| Compound | Space group | Functional | Remark | Ba2ScTaO6–Ba2SbTaO6 mixing energy (P4/mmm endmembers as reference) [meV atom⁻¹] |
|---|---|---|---|---|
| Ba4ScSbTa2O12 | P4/mmm | r²SCAN | doubtful: it includes the strain energy of another functional's geometry | 13.93 |